DFT results

PBEsol gives NaRhSe2 in #166 an average electron effective mass of 0.25 m0.
r²SCAN predicts that SnB2O3Br2 in #157 has an average electron effective mass of 1.49 m0.
PBEsol predicts that ordered K0.5Rb0.5IBr0.5Cl0.5 in #1 has an average electron effective mass of 0.70 m0.
optB88-vdW gives CdAu2F8 in C2/m (remark: doubtful) an average electron effective mass of 1.68 m0.